First-principles data

When a free-standing (111) film of 2 cation layers cut from monoclinic (P21/c) ZrO2 (in-plane lattice relaxed, with areas as cut, bare) is calculated with LDA on r2SCAN+rVV10 geometries (remark: not checked against measurements; the film left that phase as it relaxed, and what it became depends on the search), the surface excess energy per unit area relative to the parent crystal, averaged over both sides is 0.918 J m⁻², the relative energy with the bulk monoclinic (P21/c) phase set to zero is 708.1 meV per cation and the absolute vacuum-level difference between the two surfaces is 0.00 eV.
We ran HSE06 on r2SCAN geometries on an In atom (bonded to 5 O; 3.50 Å from the defect) at interstitial H (charge -1; as H on metal; nearest metals In at 1.7 Å, Ga at 2.3 Å, In at 3.0 Å, Ga at 3.2 Å and Ga at 3.2 Å) in indium gallium oxide (amorphous, 3 In per 1 Ga) (remark: such values missed their lab check, which had only other elements; a learned potential made the glass; the structure isn't a minimum in HSE06; usually not the lowest form at this charge; includes a lasting rearrangement of the glass) and found that its ¹¹⁵In quadrupole coupling C_Q (eQV_zz/h) is -184 MHz.
When the anatase polymorph of TiO$_2$ doped substitutionally with 1 Zn (for Ti) and interstitially with 2 H per 8 formula units (space group P1, fully optimized lattice, most stable atomic arrangement found, axes referred to ideal anatase with a ≤ b) is calculated with r2SCAN+rVV10 (remark: not checked against measurements; the cell is polar, so this may be a frozen ferroelectric's response; includes local shifts around the defects), the ionic polarization calculated from formal charges is 2.6 μC/cm2.
When Ti$_2$GeC MAX phase (r2SCAN-optimized geometry) is calculated with DFT (r2SCAN), the ballistic conductance per unit area across the (0001) plane is 0.481 ×10¹⁵ S/m², the ballistic conductance per unit area across the (10$\bar{1}$0) plane is 0.609 ×10¹⁵ S/m², the ballistic conductance per unit area across the (11$\bar{2}$0) plane is 0.613 ×10¹⁵ S/m² and the ballistic conductance per unit area across the (10$\bar{1}$1) plane is 0.619 ×10¹⁵ S/m².
We ran DFT-PBEsol on wurtzite-type Al$_{0.75}$Sc$_{0.25}$N with yttrium substituted on 16.7% of the cation sites (zero pressure, one Al$_{28}$Sc$_{12}$Y$_8$N$_{48}$ SQS) (remark: not checked against measurements) and found that its a-axis length is 3.358 angstrom and its cell parameter c is 5.027 angstrom.
We ran DFT (r2SCAN) on a substitutional Te impurity at the O site in monoclinic Ga$_2$O$_3$ (charge 0, on the O site with 3 Ga at 1.84 to 1.94 Å, atom: Ga with 3 O at 1.82 to 1.85 Å and 1 Te at 2.43 Å, 2.4 Å from the defect) and found that its net Bader charge on Ga in the ground state is 1.68 e and its change in Ga Bader charge relative to the perfect crystal is -0.23 e.
When the surface reaction Al(CH$_3$)$_2$F_ads → Al(CH$_3$)F_ads + CH$_3$_ads on RuAl(100), Al termination is calculated with RPBE//rev-vdW-DF2 (remark: this method puts whole depositions too far uphill), the energy of reaction with all species adsorbed separately is 0.32 eV.
We ran PBE0-D3(BJ) on the gas-phase reaction Sc(iBu)Cl2 → ScCl2 + iBu (remark: not checked against measurements) and found that its bond dissociation enthalpy at 298 K is 280.1 kJ mol⁻¹ and its reaction entropy change at 298 K, 1 bar is 185 J/(mol K).
When interstitial B at the Si-terminated CoSi$_2$(111) ∥ Ta-terminated WC-prototype TaN(0001) coincidence interface (area per solute 0.86 nm², supercell with 7:12 surface cells, rotation angle 10.9°, in-plane strains in TaN of -2.2% and -2.2%) is calculated with DFT (r2SCAN) (remark: this method missed its lab check; an idealized interface, with no sites tried inside the TaN; the conductor would break within itself first), the Rice-Wang change in work of separation per solute atom, solute on the TaN fracture surface (negative if embrittling) is 0.39 eV and the areal change in work of separation caused by the solute (negative if embrittling), solute on the TaN fracture surface is 0.07 J m⁻².
We ran ωB97X-D3(BJ) on gaseous ZnCl(NSi2H6) (name: chloro(disilylamido)zinc) and found that its net Hirshfeld charge on the Zn atom is 0.60 e, its net Hirshfeld charge on the Cl atom is -0.29 e and its Hirshfeld charge on the disilylamido ligand is -0.30 e.
We ran CCSD(T)-corrected RPA+rSE//r2SCAN+rVV10 on HfCl4 adsorbed on β-Si3N4(0001) with 6.0 NH2 and 6.0 NH per nm² (coverage 0.67 per nm², intact) (remark: not checked against measurements) and found that its adsorption energy, defined as E(adsorbate/surface) − E(surface) − E(free adsorbate) is -1.33 eV.
We ran hybrid DFT (HSE06) on In migration by the interstitial mechanism in HfZrO4 (space group Pc) (an ordered alloy, path: the lowest for long-range travel along one line, charge +3) (remark: depends on the cell's size; not checked against measurements) and found that its activation energy for migration is 2.32 eV.